DFT results

When a neutral gallium vacancy (6-fold site) in rhombohedral Ga₈Pt₆Si (space group R-3) (30-atom cell) is calculated with HSE, the average DOS within approximately ±0.4 eV of the Fermi level is 0.176 states/eV per atom.
When a neutral iridium vacancy in rhombohedral RhIr₃Sr₂ (space group R-3m) (24-atom cell, from the pure elements) is calculated with HSE (remark: doubtful: it includes the strain energy of another functional's geometry), the ΔE_f is 1.19 eV.
We ran SOGGA on the (101) facet of tetragonal In₅Y₄Ba (space group P4/mmm) (11.1 Å film) (remark: doubtful) and found that its average DOS within approximately ±0.2 eV of the Fermi level is 0.896 states/eV per atom.
We ran GW (G0W0@r2SCAN) on a neutral interstitial oxygen atom in trigonal HgScCsF₆ (space group P312) (27-atom cell) and found that its theoretical largest energy gap near the Fermi level is 6.246 eV and its theoretical electronic gap between occupied and empty levels is 6.246 eV.
We ran r2SCAN+SOC on tantalum incorporated on the niobium sublattice in monoclinic VNbSb₄ (space group Cm) (1 in 6) and found that its average DOS within approximately ±0.4 eV of the Fermi level is 0.304 states/eV per atom.
When gallium incorporated on the boron sublattice in rhombohedral MoB₃ (molybdenum triboride) (space group R-3m) (1 in 24) is calculated with v2-sregTM, the average DOS within approximately ±0.4 eV of the Fermi level is 0.139 states/eV per atom.
When sulfur incorporated on the oxygen sublattice (next to 2 Ge and 1 Sn) in orthorhombic SnGeO₄ (space group Cmmm) (1 in 16) is calculated with r2SCAN+D3(BJ), the theoretical largest energy gap near the Fermi level is 0.829 eV and the theoretical electronic gap between occupied and empty levels is 0.829 eV.
When orthorhombic Nb₂Hf₂CN₂ (space group Imm2) is calculated with GGA-PBEsol, the softest optical mode frequency at q = 0 (negative if unstable) is 127.3 cm⁻¹.
We ran HISS on the (110) facet of tetragonal RhCrHf₂ (space group P4/mmm) (6.8 Å film) and found that its average DOS within approximately ±0.2 eV of the Fermi level is 0.480 states/eV per atom, its degree of spin polarisation around E_F is -36.81 % and its maximum local spin moment is 3.903 μB.
We ran r2SCAN+SOC on Ag substituting for Pd in Au2PdSn (space group I-4m2) (1 in 8) (remark: doubtful) and found that its average DOS within approximately ±0.4 eV of the Fermi level is 0.420 states/eV per atom.
When tetragonal La₄CaTe₅ (space group I4/mmm) is calculated with HSE03, the average DOS within approximately ±0.4 eV of the Fermi level is 0.476 states/eV per atom.
When monoclinic KCsAs₂F₈ (space group C2) is calculated with HSE, the median optical transition energy E_med is 13.36 eV.